- Si_Hf substitutional defect near the interface of Hf0.5Zr0.5O2(100) in its orthorhombic phase on amorphous SiO2, 0.1 Å into the amorphous SiO2 from interface 1, at a site bonded to 6 O: TASK (remark: one site in one model; includes a wider rearrangement of the stack; not converged with the cell's size; the same calculation in HSE06 missed its lab check) ε(0/-2) above the valence band of orthorhombic-phase Hf0.5Zr0.5O2 4.52 eV
- an O vacancy with added 2 F near the interface of orthorhombic Hf0.5Zr0.5O2(100) on amorphous Al2O3, 0.7 Å into the amorphous Al2O3 from interface 1: HSE06 (remark: one site in one model; involves a charge at which the stack's own anions bond to each other; this method missed its lab check) ε(+2/0) above the valence band of orthorhombic-phase Hf0.5Zr0.5O2 1.47 eV